DFT results

MnSbSe2Cl (C2/m)
functional: r2SCAN+rVV10
Mn–Cl nearest-neighbor distance: 2.56 Å
Mn–Se nearest-neighbor distance: 2.61 Å
Sb–Se nearest-neighbor distance: 2.62 Å

In7IrO8V (F-43m)
functional: r²SCAN
elastic stiffness C11: 234 GPa
elastic stiffness C12: 80.3 GPa
elastic stiffness C44: 36.2 GPa